Co₆TiSiGe₅ (space group P6mm) / SevenNet-l3i5 (machine-learned potential) / Voigt–Reuss–Hill shear modulus: 69.65 GPa / aggregate Young's modulus Y (VRH): 184.6 GPa / single-crystal elastic constant C11: 255.7 GPa / single-crystal elastic constant C12: 126.1 GPa / single-crystal elastic constant C13: 117.3 GPa / single-crystal elastic constant C33: 368.7 GPa
PtPb₂ (space group P31m) / SevenNet-0 (machine-learned potential) / Voigt–Reuss–Hill shear modulus: 7.88 GPa / aggregate Young's modulus Y (VRH): 21.85 GPa / single-crystal elastic constant C11: 60.91 GPa / single-crystal elastic constant C12: 35.18 GPa / single-crystal elastic constant C13: 22.75 GPa / single-crystal elastic constant C33: 31.12 GPa
Cd₆S₄SeTe (space group P3m1) / Stillinger-Weber (force field) / Voigt–Reuss–Hill shear modulus: 33.97 GPa / aggregate Young's modulus Y (VRH): 84.96 GPa / single-crystal elastic constant C11: 103.4 GPa / single-crystal elastic constant C12: 35.17 GPa / single-crystal elastic constant C13: 31.21 GPa / single-crystal elastic constant C33: 108.8 GPa
NiO₂ (nickel dioxide) (space group Fd-3m) / PET-OMat-S+D3(BJ) (machine-learned potential) / Voigt–Reuss–Hill shear modulus: 58.08 GPa / aggregate Young's modulus Y (VRH): 144.6 GPa / total-energy difference E − E_R-3m: -3.77 meV atom⁻¹